Calculated properties

According to HSE06, CsZnPS4 [#82] has a computed least direct gap of 4.22 eV.